compound	space group	system	functional	remark	result
amorphous In-Zn-O with In:Zn = 1:3	-	O atom (bonded to 3 In and 1 Zn; 3.85 Å from the defect) at interstitial H (charge -1; as a hydroxyl; nearest metals Zn at 2.2 Å, Zn at 2.4 Å, Zn at 2.4 Å, Zn at 2.4 Å and Zn at 2.4 Å)	HSE06 on r2SCAN geometries	such values missed their lab check; a learned potential made the glass; it may ionize in a larger cell; metals trap two of the electrons, and in HSE06 such forms are almost never as stable as charge +1	C_Q(¹⁷O) 2.26 MHz
2H-tungsten diselenide	-	Al_i center	HSE06 hybrid DFT	a lower state may be missing; a further charge may be stable; a charge may not be stable; this method missed its lab check	highest stable charge state 3 e
SiMe3Cl adsorbed on a free sheet of graphene	-	undissociated, 0.77 molecules/nm²	r2SCAN+rVV10	-	net atoms-in-molecules (Bader) charge on the adsorbate 0.00 e; Δφ upon adsorption -0.22 eV
amorphous InGaZnO4 of low density (5.24 g/cm³)	-	Zn atom (bonded to 4 O; 3.99 Å from the defect) at interstitial H (charge -1; as a hydroxyl; nearest metals Zn at 2.6 Å, In at 2.7 Å, In at 2.7 Å, Ga at 3.0 Å and Ga at 3.3 Å)	r2SCAN meta-GGA	not checked against measurements; a learned potential made the glass; metals trap two of the electrons, and in HSE06 such forms are almost never as stable as charge +1; includes a lasting rearrangement of the glass; without the cell's charged background, about 0.2 eV higher per unit of positive charge; with the core hole its sign may differ	Zn 1s XPS binding energy shift (initial-state approximation) referenced to the mean of all Zn sites in the defect-free film -0.42 eV; initial-state ΔBE(Zn 1s) vs. the same atom without the defect -0.57 eV
4H-silicon carbide	P6_3mc	F_C–V_Si complex, lowest formation energy configuration for each q	HSE06 hybrid DFT	its two charges lie on unlike sites or axes; not checked against measurements	defect level E(+1/0) − Ev, hydrostatic strain with ΔV/V₀ = -1.5% 1.747 eV; defect level E(+1/0) − Ev, hydrostatic strain with ΔV/V₀ = +1.5% 1.727 eV; ε(+1/0) − E_VBM at -2% biaxial (001) strain 1.625 eV; CTL (+1/0) from the valence band edge at -1% strain, [100] uniaxial loading, most favourable orientation 1.667 eV; CTL (+1/0) from the valence band edge at +1% strain, [100] uniaxial loading, most favourable orientation 1.699 eV
gas-phase dissociative electron attachment e⁻ + Hdmap → CH3CH(CH2)OH + NMe2⁻	-	parent molecule: 1-dimethylamino-2-propanol	B2GP-PLYP-D3(BJ)//ωB97X-D3(BJ)	not checked against measurements	thermochemical onset at 0 K 2.90 eV
iPrCpH adsorbed on bare Cu(111)	-	undissociated, 1.14 molecules/nm²	vdW-DF2	the same calculation in r2SCAN+rVV10 missed its lab check	energy of adsorption, negative when adsorption is favorable -0.63 eV
amorphous multicomponent oxide with In, Ga and Zn cations in a mole ratio of 3:1:1	-	In atom (bonded to 5 O at 2.07 to 2.26 Å), undefected host, quenched structure no. 1	r2SCAN with semicore states	such values missed their lab check, which had only other elements; a learned potential made the glass	C_Q(¹¹⁵In) 205 MHz
gas-phase dissociative ionization e⁻ + TiCpH3 → TiH3⁺ (rearranged) + Cp + 2 e⁻	-	-	B2GP-PLYP-D3(BJ)//ωB97X-D3(BJ)	not checked against measurements	thermochemical onset at 0 K 11.17 eV
C54 titanium disilicide	-	Cd_Ti center	DFT (PBEsol)	not checked against measurements	formation energy change ΔE_form for a -1.5% hydrostatic change in cell volume 110 meV; formation energy change ΔE_form for a +1.5% hydrostatic change in cell volume -111 meV; formation energy relative to the unstrained crystal at -2% biaxial strain in the (001) plane 132 meV; formation energy relative to the unstrained crystal at +2% biaxial strain in the (001) plane -228 meV; formation energy change ΔE_form (uniaxial stress ∥ [100], -1% strain) 10 meV; formation energy change ΔE_form (uniaxial stress ∥ [100], +1% strain) -19 meV
Si–N scission of a water-solvated silicon nitride cluster (Si(NH2)2F-NH2) by HF in combination with the H3O⁺ cation	-	associative reaction path, 1 M etchant as a preformed complex, 3 added explicit waters	DLPNO-CCSD(T)/CBS//B3LYP-D4 plus ωB97M-V/SMD solvation	this method missed its lab check	reactant-complex free energy at 25 °C, referenced to the free reactants -19.9 kJ mol⁻¹; G_rel of the 1st TS (Si–F formation with 3-fold H transfer, 25 °C, separated reactants as reference) -9.1 kJ mol⁻¹; G(first intermediate, adduct) − G(separated reactants) at 25 °C -121.5 kJ mol⁻¹; ΔG(IM2) relative to isolated reactants (adduct, T = 25 °C) -120.5 kJ mol⁻¹; Gibbs free energy of TS2 (Si–O bond formation) relative to the separated reactants at 25 °C -90.0 kJ mol⁻¹; relative free energy ΔG of the adduct INT3 at 25 °C with the separated reactants as reference -118.0 kJ mol⁻¹
beta-Si3N4	P63/m	Rh on Si's site	r2SCAN with HSE06 band edges	a further charge may be stable	highest stable charge state 1 e
bare Si(001)-2×1 slab with Ge substituted for all Si in the three topmost layers	-	reaction AsH3(g) → AsH2* + H* (dissociative adsorption) at the two atoms of one dimer (bare Ge and bare Ge), surface cell area 2.36 nm²	RPBE//r2SCAN+rVV10	r2SCAN+rVV10 missed its lab check on barriers	activation barrier from the adsorbed state 0.78 eV; apparent activation energy (TS relative to the separated reactants) 0.61 eV; activation energy for the back reaction 1.54 eV
Si(111), with one H on each top Si atom, then modified (H replaced by F: 2.6 per nm²)	-	recoil ejection of SiF from the surface, kick along the outward normal to the group SiF as a whole, which has 3 Si-Si bonds to the surface and whose Si lies 1.62 Å below the highest atom, 1.15 nm² cell at 0 K	r2SCAN meta-GGA	Bader's method divides the host's own bonds unreliably	net atomic charge from Bader analysis of the Si atom about to be kicked 0.68 e; average Bader charge on the bonded Si neighbours prior to recoil -0.04 e
pair of neutral V and Ru atoms in vacuum	-	state: lowest found, energy reference: free atoms	scalar-relativistic PBE0	not checked against measurements	interaction energy at a separation of 0.6 Å 951.9 eV; interaction energy at a separation of 0.7 Å 525.5 eV; interaction energy at a separation of 0.8 Å 291.7 eV; interaction energy at a separation of 0.9 Å 166.2 eV; interaction energy at a separation of 1 Å 96.03 eV; interaction energy at a separation of 1.1 Å 55.04 eV
amorphous multicomponent oxide with In, Ga and Zn cations in a mole ratio of 1:1:4	-	O atom (bonded to 1 In and 3 Zn; 2.84 Å from the defect) at interstitial H (charge -1; as a hydroxyl; nearest metals Ga at 2.5 Å, Zn at 2.6 Å, Zn at 2.6 Å, In at 2.6 Å and Zn at 2.7 Å)	HSE06 on r2SCAN geometries	such values missed their lab check; a learned potential made the glass; it may ionize in a larger cell; metals trap two of the electrons, and in HSE06 such forms are almost never as stable as charge +1	C_Q(¹⁷O) 1.00 MHz
dissociation of adsorbed Al(CH3)ClI into Al(CH3)Cl* and I* on Al-terminated Al3Ti(110)	-	-	r2SCAN+rVV10//rev-vdW-DF2	this method puts whole depositions too far uphill	energy of reaction with all species adsorbed separately 0.04 eV
the aqueous reaction SiF(SiH3)3 + H3PO4 → HF + Si(SiH3)3(OP(O)(OH)2)	-	undissociated molecules at 1 mol/L in pure water, no explicit solvent	PBE0-D3(BJ)/SMD//B3LYP-D4	checked against only a few measurements; the continuum hydrates HF too weakly	free-energy change ΔG from reactants to products at 25 °C 29.1 kJ mol⁻¹
MgO	Fm-3m	Hf on Mg's site, charge +2, no free-carrier scattering, 1e20 defects/cm³	HSE06 (partly with r2SCAN force constants) + T-matrix and Boltzmann transport	the same calculation in r2SCAN missed its lab check on dopants that give free carriers; the defect's scattering is probably a little low	mean phonon-defect scattering rate at 2 THz (force-constant perturbation only) 0.079 ns⁻¹; mean phonon-defect scattering rate at 3 THz (force-constant perturbation only) 0.62 ns⁻¹; mean phonon-defect scattering rate at 4 THz (force-constant perturbation only) 2.1 ns⁻¹; mean phonon-defect scattering rate at 6 THz (force-constant perturbation only) 11 ns⁻¹; mean phonon-defect scattering rate at 8 THz (force-constant perturbation only) 88 ns⁻¹; mean phonon-defect scattering rate at 12 THz (force-constant perturbation only) 200 ns⁻¹
cubic boron arsenide	F-43m	P_B center, defects of charge +2, ignoring scattering from mobile carriers	HSE06 (partly with r2SCAN force constants) + T-matrix and Boltzmann transport	the same calculation in r2SCAN missed its lab check on dopants that give free carriers; from a small supercell, whose images affect the defect strongly	critical defect concentration for a 10% drop in κL at room temperature 1e+18 cm⁻³; critical defect concentration for a 50% drop in κL at room temperature 1.3e+19 cm⁻³
pair of neutral Sr and Hf atoms in vacuum	-	lowest electronic state found, positive when Hf carries the partial positive charge	scalar-relativistic r2SCAN	-	μ(R = 1.4 Å) -0.73 D; μ(R = 1.5 Å) -0.98 D; μ(R = 1.6 Å) -1.32 D; μ(R = 1.8 Å) -2.31 D; μ(R = 2 Å) -5.10 D; μ(R = 2.2 Å) -4.80 D
lone Sn atom on a free-standing graphene membrane with a 21.8° tilt grain boundary consisting of pentagons and heptagons	-	at its adsorption site	r2SCAN+rVV10	this method missed its lab check	normal distance to the central plane of the 2D layer 2.45 Å
transition state in the aqueous oxidation of the Ge-Ge bond of GeH(SiH3)2-GeH3 (a cluster model of SiGe) by H2O2	-	3 further explicit waters, etchant at 1 mol/L, one-step oxidation; at this point: 2 Ge-O bonds form, Ge-Ge breaks, O-O breaks and 4 H transfers	ωB97M-V/SMD//B3LYP-D4	probably too high, as this functional overestimates saddles with a long O-O bond	WBI of the Ge–Ge bond to the leaving group 0.64; IAO charge on the central Ge atom 0.01 e; leaving Ge atom charge (IAO) 0.44 e; WBI of the forming Ge–O bond 0.23
orthorhombic zirconium disilicide	Cmcm	F_i center	RPBE	not checked against measurements; a host atom left its site as it relaxed	relative formation energy of F (most stable site = 0) under extreme Zr-rich conditions, at which a native defect forms at no energy cost 1.84 eV; relative formation energy of F (most stable site = 0) under extreme Si-rich conditions, at which a native defect forms at no energy cost 1.33 eV; relative formation energy of F (most stable site = 0) at chemical potentials midway between the two limits 1.10 eV